Calculations on IrRuMnNb (F-43m) with PET-OMat-S (machine-learned potential) yield a wavenumber of the lowest-lying optical phonon at the Brillouin zone centre (negative if imaginary) of 160.3 cm⁻¹.
With DFT (LDA), we obtain for Sn2ZrTiSb2 (P4mm) a near-Fermi-level density of states (DOS, window half-width ≈ 0.2 eV) of 0.499 states/eV per atom.